Formula	Symmetry	Case	Theory	Remark	Result
AuCu3-type NpPd3(100)	-	terminated by NpPd over 2 Pd and, on the other side, terminated by 2 Pd over NpPd	r²SCAN	-	average surface formation energy 1.64 J m-2; half the trace of the mean surface stress tensor (tensile positive) 0.8 N/m
ScCuAu(110)	#107	terminated by ScCuAu over ScCuAu	r²SCAN	-	direction-averaged surface stress (tensile positive) 1.8 N/m
Ti5Si3	P63/mcm	(0001) surface, ending in Ti3Si3 over 2 Ti and, on the other side, ending in 2 Ti over Ti3Si3	r²SCAN	-	average surface formation energy 2.15 J m-2; half the trace of the mean surface stress tensor (tensile positive) 1.6 N/m
Na2Ni(SeO4)2·2H2O	P-1	(01-2) surface, ending in H over H, 2 O and Na	r2SCAN+U	-	height of occupied surface states above the valence-band maximum (VBM) 0.21 eV; direction-averaged surface stress (tensile positive) 0.4 N/m
stannite Cu2ZnSiS4	#121	Zn vacancy	HSE06	further charges may be stable	ε(1-/2-) − Ev 0.64 eV; Ec − ε(1-/2-) 1.90 eV
orthorhombic SiS2	-	S vacancy, in the growth regime where the defect forms most readily	r2SCAN+rVV10 with HSE06 band edges	further charges may be stable	formation energy (EF = Eg/2) 1.61 eV
Rb2Pt3S4	#69	substitutional N impurity at the S site	r2SCAN+rVV10 with HSE06 band edges	-	number of unpaired electrons in the +1 charge state 0.00; number of unpaired electrons in the 0 charge state 1; number of unpaired electrons in the -1 charge state 0.00
PtOF2	Pca21	Cl on O's site	r2SCAN+rVV10 with HSE06 band edges	further charges may be stable	ZPL for capture of a valence-band hole (initial charge state 0) 1.57 eV; dFC (hole capture, initial charge state 0) 0.21 eV; ⟨ħω⟩ (h⁺ capture, initial q = 0) 49 meV; lower-bound Huang-Rhys factor for capture of a hole by the defect with charge 0 4.2; crossing-point barrier for nonradiative multiphonon hole capture by the center in charge state 0 2.25 eV; vertical emission energy for radiative hole capture by the 0 state 1.36 eV